DFT results

crystal, space group, system, theory, result
ScCu4Au, F-43m, (100) surface, r2SCAN meta-GGA, specific surface energy 1.7 J m-2
Al₃₁ZnIr₃₂, "R3m, no. 160", -, r2SCAN meta-GGA, shear modulus μ 124 GPa; elastic modulus 318 GPa
Mg6Ti9N16, P2, (001) surface, r2SCAN meta-GGA, specific surface energy 1.3 J m-2
PdCo(100) surface, "Cmcm, no. 63", -, RPBE, vacuum work function 4.4 eV
YLi₃N₂, "P-3m1, no. 164", -, r2SCAN meta-GGA, theoretical density 3.87 g cm⁻³; E_compound − E_competing phases 50 meV/atom; cohesive energy 3.97 eV/atom
Al₁₄Ga₈Mg₃Sr₈Li₇N₃₁, "P1, no. 1", -, r2SCAN meta-GGA, enthalpy of formation -1.1 eV/atom
Cs2Mo6Se3S3, P-3, -, r2SCAN+rVV10, shear modulus μ 21 GPa; elastic modulus 52 GPa
Ga₈Pd₃Sm₃, "Immm, no. 71", -, r2SCAN meta-GGA, theoretical density 8.52 g cm⁻³; E_compound − E_competing phases 21 meV/atom; N(E_F) 0.40 per eV per atom